At the DFT-HSE06 level, As on O's site in beta-Ga2O3 in C2/m (on the O site with 4 Ga neighbours at a mean 2.01 Å, net spin 1 μB at charge +4 and 0 μB at charge +3) (remark: it has rearranged away from the named sites; one charge is never the lowest (negative U); an unsure charge correction; such energies were too low in their lab check) shows a vertical emission energy for radiative capture of an electron by the defect in charge state +4 of 0.90 eV and a vertical excitation energy from the defect level to the CBM, initial charge state +3 of 4.01 eV. At the RPBE-D3//r²SCAN+rVV10 level, SiH4(ads) on bare α-phase Al2O3(0001) (molecularly adsorbed at 0.73 per nm²) (remark: not checked against measurements; at best metastable, as a reacted form is lower in r2SCAN+rVV10) shows an E_ads (negative for stable adsorption) of -0.49 eV. At the CCSD(T)//ωB97X-D3(BJ) level, VO⁺ formation from gas-phase VOBr (e⁻ + VOBr → VO⁺ + Br + 2e⁻) (remark: not checked against measurements; some of this molecule's thresholds have a large triples correction) shows a thermochemical threshold Eth(0 K) of 11.11 eV. According to HSE06 (relaxed in HSE06), a single F-for-O substitution in an amorphous oxide with cation composition In:Ga:Zn = 2:2:1 (O site with original O–In bond lengths of 2.10, 2.11, 2.16 and 2.65 Å, EF at the CBM, referenced to ½F2 and ½O2) (remark: a learned potential made the glass; not checked against measurements; one site in one model; includes a lasting rearrangement of the glass) has a formation energy in charge state +1 of -0.83 eV and a formation energy in charge state -1 of -0.27 eV.